Relaxed structures from a DFT study of interstitial Ni at the Frank partial of vacancy type in Si (Fd-3m)

They can include metastable forms and reference structures, such as a clean host or a free molecule. Learned potentials proposed many of the starting structures, and made any amorphous part.

The defect in the dipole's cell (NiSi616), relaxed in r2SCAN:
617
Lattice="21.269 -20.057 -2.2998 19.0102 20.057 1.6686 0 0 15.3992" pbc="T T T"
Si 31.864 -7.052 -0.556
Si 34.043 -6.052 -0.587
Si 34.057 -3.659 -0.612
Si 29.588 -3.225 -0.594
Si 36.289 -2.789 -0.621
Si 22.999 -13.383 -0.361
Si 23.028 -11.032 -0.365
Si 29.716 -10.593 -0.447
Si 25.256 -10.161 -0.394
Si 25.285 -7.804 -0.394
Si 20.739 -7.293 -0.357
Si 27.475 -6.808 -0.433
Si 20.732 -4.985 -0.352
Si 27.489 -4.438 -0.416
Si 22.933 -4.204 -0.361
Si 18.593 -1.135 -0.366
Si 18.444 -17.277 -0.338
Si 20.716 -16.523 -0.346
Si 20.744 -14.173 -0.34
Si 16.189 -13.322 -0.303
Si 16.201 -10.959 -0.294
Si 18.483 -10.339 -0.329
Si 18.499 -8.02 -0.336
Si 14.019 -6.881 -0.293
Si 14.036 -4.547 -0.329
Si 16.341 -4.169 -0.344
Si 22.763 -1.922 -0.293
Si 11.76 -9.714 -0.193
Si 11.73 -7.327 -0.163
Si 24.874 -1.098 -0.215
Si 7.36 -6.053 -0.083
Si 24.885 1.169 -0.131
Si 7.394 -3.635 -0.042
Si 9.663 -2.886 -0.047
Si 2.824 -0.38 0.043
Si 27.19 1.395 0.03
Si 7.314 0.441 0.13
Si 9.549 -0.347 0.241
Si 30.781 0.347 1.04
Si 32.999 -0.434 1.192
Si 30.748 -3.902 1.341
Si 32.925 -2.87 1.309
Si 13.177 -1.367 1.277
Si 39.71 -0.379 1.305
Si 37.464 0.396 1.281
Si 30.613 2.907 1.319
Si 32.884 3.655 1.347
Si 30.727 -6.328 1.376
Si 15.455 -1.137 1.433
Si 32.925 6.074 1.407
Si 26.372 -13.253 1.537
Si 26.399 -10.877 1.526
Si 28.58 -9.878 1.486
Si 28.616 -7.489 1.481
Si 24.123 -7.135 1.539
Si 26.308 -3.857 1.535
Si 15.43 1.128 1.531
Si 28.549 7.371 1.5
Si 28.519 9.753 1.526
Si 21.865 -17.286 1.577
Si 24.123 -16.487 1.569
Si 17.321 -14.125 1.614
Si 24.144 -14.124 1.561
Si 19.598 -13.422 1.589
Si 19.624 -11.083 1.591
Si 21.878 -10.314 1.564
Si 15.108 -10.098 1.638
Si 21.897 -7.981 1.564
Si 15.107 -7.753 1.626
Si 17.396 -7.242 1.592
Si 17.418 -4.944 1.581
Si 24.12 -4.807 1.555
Si 19.636 -4.225 1.576
Si 12.966 -3.655 1.595
Si 19.608 -1.919 1.567
Si 21.751 -1.147 1.628
Si 17.538 1.95 1.605
Si 26.262 6.911 1.617
Si 24.082 10.98 1.617
Si 24.096 13.342 1.625
Si 12.835 -10.651 1.712
Si 26.069 -1.569 1.716
Si 21.714 1.153 1.673
Si 17.356 4.228 1.68
Si 23.932 4.191 1.668
Si 12.774 4.423 1.739
Si 26.229 4.579 1.662
Si 19.555 5.007 1.671
Si 19.547 7.313 1.677
Si 14.992 7.808 1.714
Si 21.785 8.04 1.657
Si 15.025 10.168 1.715
Si 21.801 10.359 1.651
Si 17.253 11.043 1.686
Si 17.283 13.396 1.683
Si 19.539 14.187 1.662
Si 19.568 16.538 1.669
Si 21.841 17.292 1.661
Si 8.414 -6.995 1.827
Si 10.658 -6.37 1.787
Si 10.663 -3.951 1.836
Si 23.861 1.918 1.771
Si 12.802 6.801 1.754
Si 10.568 10.601 1.768
Si 3.98 -3.551 1.911
Si 6.25 -2.802 1.9
Si 3.997 2.802 1.944
Si 10.693 3.148 1.933
Si 6.232 3.663 1.935
Si 6.243 6.058 1.91
Si 8.421 7.059 1.877
Si 6.198 -0.388 2.03
Si 27.68 0.137 2.018
Si 3.962 0.409 1.98
Si 10.567 0.682 2.223
Si 29.725 -0.646 2.913
Si 12.604 -0.118 3.144
Si 34.094 0.404 3.146
Si 34.055 -3.653 3.24
Si 29.589 -3.123 3.236
Si 36.288 -2.788 3.229
Si 36.328 -0.393 3.196
Si 31.867 -7.055 3.299
Si 34.043 -6.048 3.263
Si 34.023 2.818 3.264
Si 36.297 3.568 3.258
Si 29.613 3.956 3.315
Si 31.866 7.016 3.347
Si 29.717 -10.594 3.404
Si 27.481 -6.789 3.417
Si 27.513 -4.41 3.431
Si 16.452 -1.901 3.378
Si 29.623 6.382 3.382
Si 18.438 -17.276 3.509
Si 20.712 -16.522 3.502
Si 20.744 -14.172 3.509
Si 23 -13.381 3.489
Si 16.185 -13.324 3.547
Si 23.029 -11.029 3.485
Si 18.48 -10.342 3.521
Si 25.258 -10.155 3.455
Si 18.496 -8.023 3.514
Si 25.291 -7.795 3.456
Si 20.735 -7.298 3.493
Si 20.726 -4.991 3.498
Si 14.035 -4.549 3.521
Si 16.34 -4.17 3.506
Si 22.926 -4.214 3.49
Si 18.594 -1.136 3.482
Si 18.55 1.164 3.53
Si 14.221 1.584 3.45
Si 25.175 7.775 3.548
Si 25.172 10.119 3.535
Si 27.444 10.676 3.467
Si 16.199 -10.962 3.555
Si 14.018 -6.883 3.556
Si 22.75 -1.935 3.559
Si 24.857 -1.114 3.634
Si 20.694 1.936 3.59
Si 27.312 3.672 3.575
Si 13.973 3.869 3.639
Si 20.645 4.242 3.594
Si 16.161 4.821 3.615
Si 22.86 4.964 3.592
Si 16.159 7.148 3.632
Si 22.886 7.262 3.579
Si 18.385 7.996 3.607
Si 18.404 10.329 3.607
Si 13.885 10.886 3.647
Si 20.658 11.099 3.581
Si 13.913 13.262 3.636
Si 20.685 13.438 3.583
Si 16.139 14.137 3.611
Si 22.961 14.142 3.559
Si 16.162 16.501 3.604
Si 18.419 17.301 3.597
Si 11.76 -9.719 3.655
Si 11.729 -7.33 3.686
Si 24.831 1.151 3.728
Si 11.668 7.495 3.692
Si 11.705 9.885 3.687
Si 7.36 -6.052 3.768
Si 7.394 -3.634 3.808
Si 9.663 -2.886 3.803
Si 9.561 6.326 3.801
Si 2.824 -0.38 3.893
Si 0.577 0.394 3.87
Si 27.108 1.382 3.889
Si 7.367 2.877 3.863
Si 9.549 3.895 3.851
Si 7.314 0.441 3.98
Si 9.55 -0.347 4.092
Si 30.736 0.362 4.916
Si 32.97 -0.425 5.041
Si 13.178 -1.368 5.126
Si 37.463 0.396 5.133
Si 30.722 -6.311 5.219
Si 30.733 -3.877 5.168
Si 32.916 -2.862 5.158
Si 39.709 -0.378 5.156
Si 30.615 2.901 5.208
Si 32.884 3.651 5.21
Si 28.579 -9.874 5.334
Si 28.617 -7.484 5.329
Si 15.456 -1.138 5.282
Si 32.92 6.071 5.255
Si 28.555 7.344 5.335
Si 21.863 -17.285 5.425
Si 24.121 -16.486 5.418
Si 24.144 -14.123 5.411
Si 19.597 -13.422 5.439
Si 26.372 -13.252 5.387
Si 19.624 -11.083 5.44
Si 26.399 -10.875 5.375
Si 21.878 -10.314 5.414
Si 21.897 -7.981 5.413
Si 17.395 -7.243 5.442
Si 24.124 -7.134 5.388
Si 17.416 -4.945 5.432
Si 24.122 -4.807 5.404
Si 19.633 -4.227 5.426
Si 26.312 -3.856 5.379
Si 12.966 -3.656 5.444
Si 19.604 -1.921 5.417
Si 15.433 1.127 5.377
Si 28.523 9.734 5.368
Si 17.319 -14.125 5.464
Si 15.108 -10.098 5.488
Si 15.106 -7.753 5.476
Si 21.745 -1.149 5.479
Si 21.694 1.151 5.53
Si 17.541 1.949 5.451
Si 17.355 4.227 5.53
Si 23.943 4.187 5.512
Si 26.248 4.567 5.5
Si 19.554 5.006 5.522
Si 26.265 6.902 5.464
Si 19.547 7.313 5.527
Si 21.786 8.04 5.507
Si 21.801 10.359 5.501
Si 17.253 11.043 5.537
Si 24.082 10.98 5.468
Si 24.096 13.342 5.476
Si 17.283 13.396 5.533
Si 19.539 14.188 5.513
Si 19.568 16.538 5.519
Si 21.841 17.293 5.511
Si 12.835 -10.651 5.561
Si 10.659 -6.372 5.636
Si 26.065 -1.57 5.564
Si 23.835 1.916 5.632
Si 12.774 4.423 5.589
Si 12.803 6.801 5.604
Si 14.993 7.808 5.565
Si 15.025 10.167 5.566
Si 10.569 10.598 5.62
Si 8.415 -7.002 5.674
Si 10.662 -3.952 5.685
Si 6.25 -2.801 5.75
Si 8.421 7.059 5.728
Si 3.98 -3.551 5.761
Si 3.961 0.409 5.83
Si 3.997 2.803 5.794
Si 10.693 3.148 5.782
Si 6.232 3.663 5.785
Si 6.243 6.058 5.76
Si 6.198 -0.387 5.88
Si 27.683 0.132 5.868
Si 10.568 0.682 6.073
Si 29.72 -0.666 6.792
Si 36.319 -0.393 7.043
Si 12.607 -0.118 6.993
Si 34.082 0.404 6.995
Si 31.861 -7.045 7.143
Si 34.04 -6.044 7.112
Si 34.049 -3.649 7.088
Si 29.591 -3.133 7.089
Si 36.284 -2.787 7.078
Si 34.027 2.818 7.121
Si 36.299 3.568 7.111
Si 16.45 -1.901 7.229
Si 29.621 3.968 7.186
Si 29.624 6.388 7.238
Si 31.867 7.017 7.198
Si 23 -13.381 7.338
Si 23.03 -11.029 7.334
Si 29.716 -10.591 7.253
Si 25.258 -10.155 7.305
Si 25.291 -7.795 7.305
Si 20.735 -7.298 7.343
Si 27.481 -6.788 7.266
Si 20.727 -4.991 7.348
Si 27.51 -4.41 7.28
Si 22.927 -4.214 7.338
Si 18.592 -1.136 7.333
Si 14.225 1.583 7.299
Si 27.447 10.666 7.311
Si 18.439 -17.276 7.361
Si 20.713 -16.522 7.353
Si 20.744 -14.172 7.359
Si 16.185 -13.324 7.397
Si 16.199 -10.962 7.405
Si 18.481 -10.342 7.371
Si 18.496 -8.023 7.363
Si 14.018 -6.883 7.406
Si 14.034 -4.549 7.37
Si 16.339 -4.171 7.356
Si 22.748 -1.935 7.408
Si 18.539 1.164 7.383
Si 20.679 1.936 7.445
Si 27.318 3.674 7.425
Si 20.649 4.242 7.442
Si 22.867 4.961 7.437
Si 22.888 7.259 7.428
Si 25.177 7.77 7.395
Si 25.174 10.115 7.383
Si 20.657 11.099 7.431
Si 20.685 13.438 7.433
Si 22.961 14.142 7.409
Si 18.418 17.301 7.447
Si 11.76 -9.719 7.504
Si 11.729 -7.33 7.536
Si 24.855 -1.114 7.482
Si 13.973 3.868 7.489
Si 16.161 4.82 7.465
Si 16.16 7.147 7.481
Si 11.668 7.495 7.542
Si 18.386 7.996 7.456
Si 11.705 9.884 7.539
Si 18.404 10.328 7.456
Si 13.884 10.887 7.497
Si 13.912 13.264 7.486
Si 16.139 14.138 7.461
Si 16.161 16.501 7.454
Si 7.361 -6.055 7.615
Si 24.83 1.152 7.576
Si 7.394 -3.636 7.657
Si 9.664 -2.887 7.652
Si 2.823 -0.38 7.744
Si 0.576 0.394 7.72
Si 27.107 1.384 7.73
Si 7.368 2.877 7.713
Si 9.549 3.895 7.701
Si 9.562 6.326 7.651
Si 7.315 0.441 7.83
Si 9.55 -0.347 7.941
Si 30.729 0.363 8.786
Si 32.965 -0.425 8.896
Si 30.733 -3.879 9.023
Si 32.914 -2.862 9.011
Si 13.178 -1.367 8.976
Si 39.704 -0.378 9.005
Si 37.456 0.396 8.982
Si 30.721 -6.312 9.071
Si 15.456 -1.138 9.133
Si 30.615 2.901 9.077
Si 32.884 3.652 9.066
Si 32.92 6.071 9.107
Si 26.372 -13.252 9.236
Si 26.399 -10.875 9.225
Si 28.579 -9.874 9.184
Si 28.616 -7.484 9.179
Si 24.124 -7.134 9.238
Si 26.311 -3.857 9.229
Si 15.431 1.128 9.231
Si 28.555 7.346 9.19
Si 28.523 9.735 9.219
Si 21.865 -17.285 9.274
Si 24.123 -16.486 9.268
Si 17.321 -14.124 9.314
Si 24.144 -14.123 9.26
Si 19.598 -13.422 9.288
Si 19.625 -11.083 9.29
Si 21.879 -10.314 9.264
Si 15.108 -10.097 9.338
Si 21.898 -7.981 9.263
Si 15.106 -7.753 9.325
Si 17.395 -7.243 9.291
Si 17.416 -4.945 9.281
Si 24.122 -4.807 9.253
Si 19.634 -4.226 9.276
Si 12.966 -3.655 9.294
Si 19.604 -1.921 9.268
Si 21.745 -1.149 9.329
Si 17.539 1.949 9.306
Si 26.248 4.567 9.348
Si 26.265 6.901 9.315
Si 21.801 10.358 9.35
Si 24.083 10.979 9.316
Si 24.097 13.341 9.324
Si 12.835 -10.65 9.411
Si 26.062 -1.571 9.412
Si 21.69 1.151 9.378
Si 17.356 4.228 9.379
Si 23.943 4.187 9.362
Si 12.774 4.421 9.439
Si 19.555 5.006 9.369
Si 19.548 7.313 9.376
Si 14.993 7.807 9.414
Si 21.787 8.039 9.356
Si 15.026 10.167 9.415
Si 17.253 11.043 9.386
Si 17.283 13.396 9.383
Si 19.539 14.188 9.362
Si 19.568 16.538 9.369
Si 21.84 17.293 9.361
Si 8.414 -6.998 9.523
Si 10.659 -6.371 9.486
Si 10.663 -3.952 9.535
Si 23.831 1.917 9.478
Si 12.803 6.799 9.453
Si 10.566 10.605 9.467
Si 3.98 -3.552 9.61
Si 6.25 -2.802 9.599
Si 3.997 2.803 9.643
Si 10.693 3.147 9.632
Si 6.232 3.664 9.634
Si 6.243 6.059 9.609
Si 8.421 7.06 9.577
Si 6.199 -0.388 9.729
Si 27.677 0.132 9.707
Si 3.963 0.409 9.679
Si 10.567 0.681 9.923
Si 29.705 -0.66 10.659
Si 12.605 -0.119 10.844
Si 34.052 -3.655 10.936
Si 29.585 -3.131 10.941
Si 36.285 -2.788 10.928
Si 36.315 -0.393 10.895
Si 34.076 0.404 10.851
Si 31.865 -7.053 10.99
Si 34.041 -6.049 10.96
Si 34.025 2.819 10.976
Si 36.298 3.568 10.962
Si 31.867 7.017 11.048
Si 29.717 -10.593 11.101
Si 27.48 -6.79 11.116
Si 27.509 -4.412 11.131
Si 16.452 -1.9 11.079
Si 29.612 3.961 11.053
Si 29.624 6.383 11.092
Si 18.444 -17.277 11.209
Si 20.716 -16.522 11.202
Si 20.744 -14.172 11.208
Si 23 -13.381 11.188
Si 16.192 -13.316 11.247
Si 23.03 -11.029 11.184
Si 18.484 -10.338 11.22
Si 25.258 -10.155 11.155
Si 18.498 -8.02 11.213
Si 25.29 -7.796 11.155
Si 20.737 -7.296 11.192
Si 20.728 -4.99 11.197
Si 14.035 -4.548 11.22
Si 16.341 -4.17 11.206
Si 22.928 -4.214 11.188
Si 18.593 -1.135 11.184
Si 18.545 1.164 11.236
Si 14.222 1.583 11.15
Si 25.177 7.772 11.244
Si 25.173 10.116 11.233
Si 27.446 10.671 11.159
Si 16.203 -10.955 11.255
Si 14.019 -6.882 11.256
Si 22.749 -1.935 11.259
Si 24.857 -1.115 11.335
Si 20.687 1.937 11.299
Si 27.308 3.673 11.278
Si 13.973 3.869 11.339
Si 20.647 4.242 11.29
Si 16.162 4.82 11.314
Si 22.863 4.963 11.283
Si 16.16 7.147 11.331
Si 22.888 7.26 11.277
Si 18.386 7.996 11.306
Si 18.404 10.328 11.306
Si 13.884 10.887 11.344
Si 20.658 11.099 11.28
Si 13.912 13.263 11.332
Si 20.685 13.438 11.282
Si 16.138 14.138 11.31
Si 22.962 14.141 11.258
Si 16.159 16.502 11.303
Si 18.417 17.301 11.296
Si 11.76 -9.716 11.354
Si 11.729 -7.328 11.386
Si 24.821 1.15 11.423
Si 11.668 7.495 11.39
Si 11.705 9.885 11.384
Si 7.36 -6.054 11.465
Si 7.394 -3.635 11.507
Si 9.663 -2.886 11.502
Si 9.561 6.326 11.5
Si 2.824 -0.38 11.591
Si 0.577 0.394 11.567
Si 27.095 1.383 11.566
Si 7.367 2.877 11.562
Si 9.549 3.895 11.55
Si 7.315 0.44 11.68
Si 9.55 -0.347 11.791
Si 30.731 0.296 12.67
Si 13.178 -1.368 12.826
Si 32.974 -0.442 12.756
Si 37.464 0.395 12.827
Si 30.725 -6.324 12.916
Si 30.739 -3.894 12.864
Si 32.923 -2.875 12.862
Si 39.71 -0.379 12.852
Si 32.899 3.669 12.925
Si 28.579 -9.878 13.033
Si 28.616 -7.489 13.027
Si 15.455 -1.138 12.983
Si 30.621 2.98 12.973
Si 32.931 6.083 12.956
Si 28.552 7.357 13.036
Si 21.865 -17.286 13.125
Si 24.123 -16.487 13.118
Si 24.144 -14.124 13.11
Si 19.599 -13.421 13.139
Si 26.372 -13.253 13.086
Si 19.625 -11.082 13.14
Si 26.399 -10.877 13.074
Si 21.879 -10.313 13.114
Si 21.898 -7.98 13.113
Si 17.398 -7.24 13.141
Si 24.125 -7.133 13.088
Si 17.419 -4.942 13.131
Si 24.124 -4.804 13.103
Si 19.636 -4.224 13.126
Si 26.312 -3.85 13.078
Si 12.966 -3.656 13.144
Si 19.606 -1.918 13.118
Si 15.43 1.128 13.08
Si 28.521 9.744 13.067
Si 17.323 -14.123 13.163
Si 15.113 -10.091 13.189
Si 15.109 -7.747 13.176
Si 21.748 -1.146 13.18
Si 21.703 1.154 13.234
Si 17.538 1.95 13.156
Si 17.356 4.228 13.229
Si 23.935 4.189 13.209
Si 26.235 4.572 13.195
Si 19.555 5.006 13.22
Si 26.264 6.906 13.166
Si 19.547 7.313 13.226
Si 21.786 8.04 13.205
Si 21.801 10.358 13.2
Si 17.253 11.043 13.235
Si 24.082 10.98 13.165
Si 24.096 13.341 13.174
Si 17.283 13.396 13.231
Si 19.539 14.187 13.211
Si 19.568 16.538 13.218
Si 21.841 17.292 13.21
Si 12.839 -10.64 13.262
Si 10.658 -6.37 13.336
Si 26.07 -1.562 13.263
Si 23.847 1.918 13.336
Si 12.774 4.423 13.288
Si 12.802 6.801 13.303
Si 14.993 7.808 13.263
Si 15.025 10.167 13.264
Si 10.568 10.6 13.315
Si 8.414 -6.997 13.374
Si 10.662 -3.951 13.385
Si 6.25 -2.802 13.449
Si 8.421 7.059 13.426
Si 3.98 -3.552 13.46
Si 27.717 0.148 13.534
Si 3.962 0.409 13.529
Si 3.997 2.802 13.493
Si 10.693 3.148 13.482
Si 6.232 3.663 13.484
Si 6.243 6.058 13.458
Si 6.198 -0.388 13.579
Si 10.567 0.682 13.773
Si 29.698 -0.815 14.445
Ni 29.904 1.504 14.594
Si 36.331 -0.395 14.741
Si 12.605 -0.118 14.693
Si 34.098 0.403 14.691
Si 34.041 2.818 14.821
Si 36.309 3.569 14.811
Si 16.451 -1.9 14.929
Si 29.58 4.049 14.901
Si 31.88 7.031 14.899
Si 14.222 1.584 15
Si 29.628 6.447 14.953
Si 27.445 10.672 15.012
Si 18.544 1.165 15.084
Si 20.686 1.937 15.147
Si 27.29 3.707 15.135
Si 20.647 4.243 15.142
Si 22.863 4.963 15.137
Si 22.886 7.261 15.128
Si 25.174 7.774 15.095
Si 25.172 10.118 15.083
Si 20.658 11.099 15.13
Si 20.685 13.438 15.132
Si 22.962 14.141 15.108
Si 18.419 17.301 15.145
Si 13.973 3.869 15.188
Si 16.161 4.821 15.164
Si 16.159 7.148 15.181
Si 11.668 7.495 15.24
Si 18.385 7.996 15.156
Si 11.705 9.885 15.235
Si 18.404 10.329 15.156
Si 13.884 10.887 15.195
Si 13.912 13.263 15.183
Si 16.139 14.137 15.16
Si 16.161 16.501 15.152
Si 0.577 0.394 15.418
Si 7.367 2.877 15.413
Si 9.549 3.895 15.4
Si 9.561 6.326 15.35
